Simulation summary

ordered Ga$_{0.875}$Al$_{0.125}$As (F$\bar{4}$3m, no. 216), Sb on the Ga site (SbGa), ordered alloy, Wyckoff position 4a, coordinated by 4 As at an average distance of 2.46 Å by r2SCAN -> distance from the Sb atom to its nearest neighbour, As (charge 0) 2.69 Å, displacement of the Sb atom from the lattice site (charge 0) 0.49 Å